Computed values

Cl_O in amorphous Ga-Zn oxide (Ga:Zn = 2:1), averaged over sites / DD-PBE0 (remark: a learned potential made the glass; not checked against measurements) / Fermi level, counted upwards from the conduction band minimum, at which the ion takes two electrons and parts into a neutral O vacancy and a distant ion (charge +1) -0.48 eV
F occupying the oxygen site in amorphous 3:2:1 In-Ga-Zn oxide, O site, original bond lengths Ga–O 1.87 Å, Zn–O 2.04 and 2.09 Å, In–O 2.10 Å / HISS (remark: a learned potential made the glass; not checked against measurements; one site in one model; includes a lasting rearrangement of the glass) / Fermi level, counted upwards from the conduction band minimum, at which the ion takes two electrons and parts into a neutral O vacancy and a distant ion (charge +1) 0.39 eV
substitutional F at the O site in low-density amorphous InGaZnO4 (ρ = 4.75 g/cm³), O site originally coordinated by Ga (1.82 Å) and two In (2.15 and 2.16 Å) / hybrid DFT (HSE06) (remark: a learned potential made the glass; not checked against measurements; one site in one model) / Fermi level, counted upwards from the conduction band minimum, at which the ion takes two electrons and parts into a neutral O vacancy and a distant ion (charge +1) 0.15 eV
Cl_O in amorphous In-Zn oxide (In:Zn = 1:5), O site, originally CN = 4 with r(O–Zn) = 1.96, 1.99, 2.01, 2.09 Å / HISS (remark: a learned potential made the glass; not checked against measurements; one site in one model) / Fermi level, counted upwards from the conduction band minimum, at which the ion takes two electrons and parts into a neutral O vacancy and a distant ion (charge +1) 0.59 eV
F occupying the oxygen site in amorphous 1:2:1 In-Ga-Zn oxide, at the oxygen position bound to zinc at 1.93, 1.94 and 2.01 Å and to gallium at 2.02 Å before defect formation / HISS (remark: a learned potential made the glass; not checked against measurements; one site in one model) / Fermi level, counted upwards from the conduction band minimum, at which the ion takes two electrons and parts into a neutral O vacancy and a distant ion (charge +1) 0.46 eV